Computed values

Ni8GeSi7 (space group Cm) (+0.8% biaxial strain in the (001) plane) was studied in GFN1-xTB (tight binding) (remark: doubtful: it relaxed to a cell whose proportions differ from the given one's by over 8%), where its strain energy per atom equals 0.453 meV/atom and its mean in-plane stress σ$_{∥}$ (positive = tensile) equals 0.392 GPa. Within r²SCAN, 4H-germanium (+4.5% biaxial (0001) strain at constant perpendicular cell length) is found to have a strain energy per atom of 46.08 meV/atom and a mean in-plane stress σ$_{∥}$ (positive = tensile) of 6.440 GPa. Within PET-OMat-S (machine-learned potential), silver chromium disulfide (AgCrS$_{2}$) (space group R3m, #160) (-4.5% biaxial (0001) strain at constant perpendicular cell length) is found to have a strain energy per atom of 39.82 meV/atom and a mean in-plane stress σ$_{∥}$ (positive = tensile) of -8.385 GPa. SiGe (space group P$\bar{6}$m2, #187) (biaxial ε$_{∥}$ = +0.8%, (0001) plane) was studied in MACE-MPA-0 (machine-learned potential), where its strain energy per atom equals 1.549 meV/atom and its mean in-plane stress σ$_{∥}$ (positive = tensile) equals 1.397 GPa. HfNiSi (space group F$\bar{4}$3m, #216) (uniaxially strained by +2.25% along [001]) was studied in PET-OMat-S (machine-learned potential), where its strain energy per atom equals 5.987 meV/atom and its uniaxial stress σ (positive in tension) equals 5.218 GPa. Within Buckingham (force field), titanium dioxide (TiO$_{2}$) (space group P3$_{2}$21, #154) (uniaxially strained by -0.8% along [1$\bar{1}$00]) is found to have a strain energy per atom of 0.124 meV/atom and a uniaxial stress σ (positive in tension) of -0.232 GPa. Within PBE, germanium disulfide (GeS$_{2}$) (space group I$\bar{4}$2d, #122) (uniaxially strained by +2% along [110]) is found to have a strain energy per atom of 0.469 meV/atom and a uniaxial stress σ (positive in tension) of 0.378 GPa. In3AlSb4 (space group R3m) (+4.5% biaxial strain in the (0001) plane, other dimensions held) was studied in PBEsol, where its strain energy per atom equals 40.55 meV/atom and its mean in-plane stress σ$_{∥}$ (positive = tensile) equals 3.917 GPa.